Formula	Case	Theory	Remark	Result
clean monoclinic HfO₂(1̄11) surface	F atom (in F5W; bonded to W, and to Hf of the surface; F-W 1.98 Å, F-surface Hf 2.17 Å) of the adsorbed product of the step WF6 → WF5* + F*, adsorbed at a surface density of 0.76 × 10¹⁴ per cm²	r²SCAN ΔSCF on r²SCAN+rVV10 geometries	not checked against measurements; the product may have lower forms	F 1s core-electron binding energy shift (ΔCEBE) relative to F bound to W in an isolated WF₆ molecule -2.31 eV; F 1s CLS in the initial-state approximation, relative to F bonded to W in isolated WF₆ molecules -1.00 eV; final-state contribution to the F 1s core-level shift relative to F bonded to W in gas-phase WF₆ -1.31 eV
amorphous Al2O3 with 7.2 OH per nm²	F atom (in a molecule with no bond to the surface; bonded to S; F-S 1.55 Å; one of 2 alike) of intact adsorbed SF4, coverage 0.90 per nm²	PBEsol ΔSCF on r²SCAN+rVV10 geometries	not checked against measurements; one small patch, and a learned potential made the glass; the surface is metastable, as it has a lower form; partly dissociated, with a bond stretched by over 18%; at best metastable, as a reacted form is lower; less sure, as electrons probably drifted into a level that the hole pulls down	F 1s chemical shift referenced to F bonded to S in gas-phase SF₄ (F–S 1.56 Å) -0.59 eV